Calculated properties

We ran MACE-MPA-0 (machine-learned potential) on Ni₃CuAl₂ [P3m1, no. 156] ((112̄0)-plane biaxial strain: -1.2%) and found that its V/N is 12 Å³ per atom. When Hf₃P₄ [C2/m, no. 12] is calculated with DFT (PBEsol), the V/N is 20 Å³ per atom. When BaCu₂Sb₂ [P4/nmm, no. 129] is calculated with PET-OMat-S (machine-learned potential), the V/N is 24 Å³ per atom. We ran DFT (PBEsol) on Sc₄Ag₂InAl [R3̄m, no. 166] and found that its V/N is 20 Å³ per atom.